Computed values

an isolated pair of neutral Se atoms, lowest electronic state found, relative to the separate atoms by scalar-relativistic LDA (remark: not checked against measurements) → interaction energy (0.6 Å apart) 1042.7 eV, interaction energy (0.7 Å apart) 575.6 eV, interaction energy (0.8 Å apart) 333.7 eV, interaction energy (0.9 Å apart) 204.4 eV, interaction energy (1 Å apart) 129.9 eV, interaction energy (1.1 Å apart) 83.65 eV
isolated neutral Ca–Zn diatomic system, lowest state found, referenced to the free atoms by scalar-relativistic r2SCAN (remark: not checked against measurements) → interaction energy (0.2 Å apart) 11107.2 eV, interaction energy (0.25 Å apart) 6781.0 eV, interaction energy (0.3 Å apart) 4363.8 eV, interaction energy (0.35 Å apart) 2959.9 eV, interaction energy (0.4 Å apart) 2104.1 eV, interaction energy (0.45 Å apart) 1542.6 eV